Computed values

According to r²SCAN+rVV10//rev-vdW-DF2, the decomposition of AlH(CH3)2* to Al(CH3)2* + H* over Al/Rh-terminated RhAl(110) in the presence of coadsorbed CH3 (7.9 nm⁻²) (1.01 nm² cell) (remark: the same calculation in rev-vdW-DF2 missed its lab check on clean surfaces' barriers; the surface itself rearranges; the layer rearranges into a higher form than its reference, and a lower one may exist; any barrier to entering the layer is left out) has a saddle-point energy with respect to the gaseous reactant of -0.58 eV.
According to optB88-vdW//rev-vdW-DF2, the reaction HCHO* → CH2* + O* on Ru(0001) precovered with 2.9 PF3 per nm² (1.02 nm² cell) (remark: the same calculation in rev-vdW-DF2 missed its lab check on clean surfaces' barriers; any barrier to entering the layer is left out) has a saddle-point energy with respect to the gaseous reactant of -0.55 eV.
At the optB88-vdW//rev-vdW-DF2 level, the CH3CH2OH* → CH3CHOH* + H* step on the (111) facet of Ir precovered with 1.9 hfac per nm² (1.61 nm² cell, hfac: hexafluoroacetylacetonate) (remark: the same calculation in rev-vdW-DF2 missed its lab check on clean surfaces' barriers; the barrier may be too high, as the path starts above the reactants' lowest state; any barrier to entering the layer is left out) shows a saddle-point energy with respect to the gaseous reactant of -0.12 eV.
At the optB88-vdW//rev-vdW-DF2 level, the reaction Rh(acac)3* → Rh(acac)2* + acac* on Rh(111) precovered with 0.6 acac per nm² (1.57 nm² cell, acac: acetylacetonate) (remark: the same calculation in rev-vdW-DF2 missed its lab check on clean surfaces' barriers; any barrier to entering the layer is left out; an earlier saddle may be higher) shows a saddle-point energy with respect to the gaseous reactant of -1.02 eV.
According to optB88-vdW//rev-vdW-DF2, the reaction Ni(tmeda)Cl2* → NiCl2* + tmeda* on Ni/Si-terminated NiSi(111) precovered with 2.6 Si per nm² (1.54 nm² cell, tmeda: tetramethylethylenediamine) (remark: the same calculation in rev-vdW-DF2 missed its lab check on clean surfaces' barriers; the saddle has no imaginary mode on a rigid slab; the surface itself rearranges; DFT didn't follow the whole path; further bonds break past the saddle) has a saddle-point energy with respect to the gaseous reactant of -1.40 eV.
According to optB88-vdW//rev-vdW-DF2, Si3H8* → SiH3SiHSiH3* + H* on Cl-precovered, Si-terminated tetragonal WSi2(112) (8.0 Cl/nm²) (1.24 nm² cell) (remark: the same calculation in rev-vdW-DF2 missed its lab check on clean surfaces' barriers; the layer has a lower arrangement that the search missed; the surface itself rearranges; counts from the reactant's rearranged layer; the top may be too high, as its layer is in a higher form than the reactant's; may include a further rebuilding of the surface) has a saddle-point energy with respect to the gaseous reactant of 1.01 eV and a ΔEa,app (covered − clean), with gas-phase reference states of 1.25 eV.
According to RPBE//rev-vdW-DF2, the reaction SiH3N(CH3)2* → N(CH3)2* + SiH3* on Si-terminated PtSi(011) (axes b < a < c) precovered with 5.1 F per nm² (1.58 nm² cell) (remark: the surface itself rearranges; the layer rearranges into a higher form than its reference, and a lower one may exist; any barrier to entering the layer is left out) has a saddle-point energy with respect to the gaseous reactant of 1.60 eV.
At the r²SCAN+rVV10//rev-vdW-DF2 level, N(CH3)2 ligand loss, Mo((CH3)3CN)2(N(CH3)2)2* → Mo((CH3)3CN)2(N(CH3)2)* + N(CH3)2*, on the (321) surface of molybdenum carrying 9.0 preadsorbed NH per nm² (1.67 nm² cell) (remark: the same calculation in rev-vdW-DF2 missed its lab check on clean surfaces' barriers; the layer rearranges into a higher form than its reference, and a lower one may exist; the search may have missed a lower arrangement of the layer; any barrier to entering the layer is left out) shows a saddle-point energy with respect to the gaseous reactant of -2.12 eV.
According to optB88-vdW//rev-vdW-DF2, the reaction MoH2Cp2* → MoH2(Cp)* + (Cp)* on Si-terminated tetragonal MoSi2(112) precovered with 6.1 Cl per nm² (1.65 nm² cell) (remark: the same calculation in rev-vdW-DF2 missed its lab check on clean surfaces' barriers; the surface itself rearranges; the layer rearranges into a higher form than its reference, and a lower one may exist; the search may have missed a lower arrangement of the layer; may include a further rebuilding of the surface; DFT didn't follow the whole path) has a saddle-point energy with respect to the gaseous reactant of 1.55 eV.
According to r²SCAN+rVV10//rev-vdW-DF2, the reaction C2H2* → 2 CH* on Al-terminated θ-CuAl2(001) precovered with 5.5 N per nm² (1.46 nm² cell) (remark: the same calculation in rev-vdW-DF2 missed its lab check on clean surfaces' barriers; the barrier may be too high, as the path starts above the reactants' lowest state; the surface itself rearranges; the layer rearranges into a higher form than its reference, and a lower one may exist; any barrier to entering the layer is left out) has a saddle-point energy with respect to the gaseous reactant of -1.38 eV.
According to optB88-vdW//rev-vdW-DF2, the reaction SiH3N(CH3)2* → SiH2N(CH3)2* + H* on Co/Si-terminated CoSi(100) precovered with 8.5 Cl per nm² (1.17 nm² cell) (remark: the same calculation in rev-vdW-DF2 missed its lab check on clean surfaces' barriers; the surface itself rearranges; the layer rearranges into a higher form than its reference, and a lower one may exist; any barrier to entering the layer is left out) has a saddle-point energy with respect to the gaseous reactant of 0.42 eV.
According to r²SCAN+rVV10//rev-vdW-DF2, the reaction RuH2(PF3)4* → RuH(PF3)4* + H* on Al-terminated RuAl(100) precovered with 2.5 CH3 per nm² (1.61 nm² cell) (remark: the same calculation in rev-vdW-DF2 missed its lab check on clean surfaces' barriers; any barrier to entering the layer is left out; only an estimate, as no saddle converged) has a saddle-point energy with respect to the gaseous reactant of -0.54 eV.
At the rev-vdW-DF2 level, the decomposition of Ni(CH2CHCH2)2* to Ni(CH2CHCH2)(CH2CHCH)* + H* over Al/Ni-terminated NiAl(110) in the presence of coadsorbed CH2CHCH2 (2.1 nm⁻²) (0.94 nm² cell) (remark: this method missed its lab check on clean surfaces' barriers; any barrier to entering the layer is left out) shows a saddle-point energy with respect to the gaseous reactant of -0.05 eV.
According to r²SCAN+rVV10//rev-vdW-DF2, SiH4* dissociation into SiH3* and H* on Si-terminated NbSi2(10-12) with 16.9 preadsorbed Nb atoms per nm² (1.53 nm² cell) (remark: the same calculation in rev-vdW-DF2 missed its lab check on clean surfaces' barriers; the surface itself rearranges; counts from the reactant's rearranged layer; the layer is metastable) has a saddle-point energy with respect to the gaseous reactant of -2.54 eV.
According to RPBE//rev-vdW-DF2, the dissociation of adsorbed SiBr2I2 into adsorbed SiBrI2 and Br on Si/Ti-terminated C54 TiSi2(131) (a < b < c setting) (remark: it probably has a faster way to split; an earlier saddle may be higher; a reactant or product has no intact minimum) has a saddle-point energy with respect to the gaseous reactant of -1.07 eV.
According to optB88-vdW//rev-vdW-DF2, Si3H8* → SiH3SiH2SiH2* + H* over Si-terminated NiSi2(111) in the presence of 7.8 CO per nm² (1.15 nm² cell) (remark: the same calculation in rev-vdW-DF2 missed its lab check on clean surfaces' barriers; the layer has a lower arrangement that the search missed; the surface itself rearranges; counts from the reactant's rearranged layer; the top may be too high, as its layer is in a higher form than the reactant's; the layer is metastable; any barrier to entering the layer is left out) has a saddle-point energy with respect to the gaseous reactant of -0.03 eV.
According to RPBE//rev-vdW-DF2, CoH(PF3)4* → CoH(PF3)3* + PF3* on H-precovered, Si-terminated CoSi2(111) (8.1 H/nm²) (1.49 nm² cell) (remark: the layer has a lower arrangement that the search missed; only an estimate, as no saddle converged) has a saddle-point energy with respect to the gaseous reactant of 2.48 eV and a ΔEa,app (covered − clean), with gas-phase reference states of 0.40 eV.
At the optB88-vdW//rev-vdW-DF2 level, the reaction AlH2(Cp)* → AlH(Cp)* + H* on Al-terminated Ni2Al3(10-11) (remark: the same calculation in rev-vdW-DF2 missed its lab check) shows a saddle-point energy with respect to the gaseous reactant of -1.84 eV.
At the rev-vdW-DF2 level, MoOCl4* dissociation into MoOCl3* and Cl* on Si-terminated Mo3Si(110) with 14.8 preadsorbed O atoms per nm² (1.35 nm² cell) (remark: this method missed its lab check on clean surfaces' barriers; the layer has a lower arrangement that the search missed; the surface itself rearranges; the layer rearranges into a higher form than its reference, and a lower one may exist; any barrier to entering the layer is left out) shows a saddle-point energy with respect to the gaseous reactant of 0.17 eV.
At the RPBE//rev-vdW-DF2 level, SiH2I2* dissociating to SiH2I* and I* on δ-Ni2Si(100) (b < a < c), Ni-terminated and precovered with 22.9 Ni/nm² (1.05 nm² cell) (remark: the saddle is mainly another motion than the bond's breaking; further bonds break past the saddle) shows a saddle-point energy with respect to the gaseous reactant of -0.15 eV.
At the RPBE//rev-vdW-DF2 level, the reaction H2* → 2 H* on Si-terminated IrSi(011) (axes b < a < c) precovered with 15.3 Si per nm² (1.57 nm² cell) (remark: the layer is metastable) shows a saddle-point energy with respect to the gaseous reactant of 0.69 eV.
According to r²SCAN+rVV10//rev-vdW-DF2, SiHCl3* → SiHCl2* + Cl* over Si-terminated TaSi2(10-12) in the presence of 7.9 CH3O per nm² (1.53 nm² cell) (remark: the same calculation in rev-vdW-DF2 missed its lab check on clean surfaces' barriers; the layer has a lower arrangement that the search missed; the surface itself rearranges; counts from the reactant's rearranged layer; the top may be too high, as its layer is in a higher form than the reactant's; the search may have missed a lower arrangement of the layer; may include a further rebuilding of the surface; the barrier may be too low, as DFT didn't follow the whole path) has a saddle-point energy with respect to the gaseous reactant of 0.57 eV.
According to optB88-vdW//rev-vdW-DF2, the reaction H2* → 2 H* on Al-terminated γ-TiAl(110) precovered with 13.9 N per nm² (1.37 nm² cell) (remark: the same calculation in rev-vdW-DF2 missed its lab check on clean surfaces' barriers; the layer has a lower arrangement that the search missed; the surface itself rearranges; counts from the reactant's rearranged layer; the top may be too high, as its layer is in a higher form than the reactant's; may include a further rebuilding of the surface; a lower path may have been missed) has a saddle-point energy with respect to the gaseous reactant of 0.33 eV.
According to r²SCAN+rVV10//rev-vdW-DF2, the reaction Sc(MeCp)3* → Sc(cyclo[C(CH2)CHCHCHCH])(MeCp)2* + H* on Sc/Si-terminated ScSi(010) (axes c < a < b) (remark: the same calculation in rev-vdW-DF2 missed its lab check) has a saddle-point energy with respect to the gaseous reactant of -1.08 eV.